Calculated properties

Crystal, Symmetry, Functional, Remark, Ti₃Cu–Ti₃Ni mixing energy (P4/mmm endmembers as reference) [meV atom⁻¹]
Ti₁₂CuNi₃, #139, HSE06, doubtful: it includes the strain energy of another functional's geometry, 13.62